the gas-phase reaction Sb(NEtMe)3 → Sb(NHMe)(NEtMe)2 + C2H4; PBE0-D3(BJ) (remark: not checked against measurements); Δ‡H at 298 K (one step): 251.2 kJ mol⁻¹; single-step entropy of activation, ΔS‡, at 298 K and 1 bar: -1 J/(mol K)
gas-phase reaction Mo((CH3)3CN)2(N(CH3)2)2 → Mo((CH3)3CN)2(CH3NCH2) + HN(CH3)2; optB88-vdW//PBE0-D3(BJ) (remark: the same calculation in ωB97M-V missed its lab check on main-group barriers; the saddle lies below the separated products); one-step enthalpy of activation, 298 K: 159.0 kJ mol⁻¹
gas-phase reaction SiH3I → SiHI + H2; PBE0-D3(BJ) (remark: the same calculation in ωB97M-V missed its lab check on main-group barriers); one-step enthalpy of activation, 298 K: 234.1 kJ mol⁻¹; single-step activation entropy at 298 K and 1 bar: 16 J/(mol K)
gas-phase reaction SnH3(nPr) → SnH4 + propene; CCSD(T)//PBE0-D3(BJ) (remark: not checked against measurements); Δ‡H at 298 K (one step): 334.4 kJ mol⁻¹
gas-phase ligand-exchange reaction SiCl4 + BH3 → SiHCl3 + BH2Cl; PBE0-D3(BJ)//ωB97X-D3(BJ) (remark: not checked against measurements); enthalpic barrier at 298 K from infinitely separated reactants along the singlet reaction path: 36.8 kJ mol⁻¹
gas-phase reaction Ru(tmm)(CO)2 + Si(CH3)(OSiH3)3 → Ru(Si(OSiH3)3)(CH3)(tmm)(CO)2, second reactant: a molecular model of a methyl; surface modeled: a low-k organosilicate; tmm: trimethylenemethane; ωB97M-V//ωB97X-D3(BJ) (remark: not checked against measurements); enthalpic barrier at 298 K from infinitely separated reactants along the singlet reaction path: 23.5 kJ mol⁻¹
gas-phase reaction cyclo[CH2CH2CH2CH2CH2] → cyclo[CH2CH2CH2CHCH] + H2; ωB97M(2)//PBE0-D3(BJ) (remark: the same calculation in ωB97M-V missed its lab check on main-group barriers); one-step enthalpy of activation, 298 K: 491.1 kJ mol⁻¹
gas-phase reaction TaHI4 → TaI3 + HI; CCSD(T)//ωB97M-V (remark: not checked against measurements; the saddle lies below the separated products; the products need a change of spin); Δ‡H at 298 K (one step): 224.3 kJ mol⁻¹
gas-phase reaction WBr6 + H2O → WBr5(OH) + HBr; PBE0-D3(BJ) (remark: not checked against measurements; the barrier from the reactants' complex may be much higher); apparent enthalpy barrier of the single step at 298 K, relative to infinitely separated reactants: 75.1 kJ mol⁻¹; activation entropy at 298 K and 1 bar for a single step, relative to separated reactants: -134 J/(mol K)
the gas-phase reaction Si(nPr)(OMe)3 + NH3 → Si(nPr)(NH2)(OMe)2 + MeOH; PBE0-D3(BJ) (remark: not checked against measurements; the barrier from the reactants' complex may be much higher); apparent enthalpy barrier of the single step at 298 K, relative to infinitely separated reactants: 109.7 kJ mol⁻¹; activation entropy at 298 K and 1 bar for a single step, relative to separated reactants: -176 J/(mol K)
gas-phase reaction SeMe2 + NH3 → SeMe(NH2) + CH4; PBE0-D3(BJ)//ωB97M-V (remark: not checked against measurements; the barrier from the reactants' complex may be much higher); apparent enthalpy barrier of the single step at 298 K, relative to infinitely separated reactants: 346.2 kJ mol⁻¹
the gas-phase reaction Hf(N(CH3)2)3Cp → Hf(CH3NCH2)(N(CH3)2)Cp + HN(CH3)2; optB88-vdW//PBE0-D3(BJ) (remark: the same calculation in ωB97M-V missed its lab check on main-group barriers; the saddle lies below the separated products); one-step enthalpy of activation, 298 K: 127.7 kJ mol⁻¹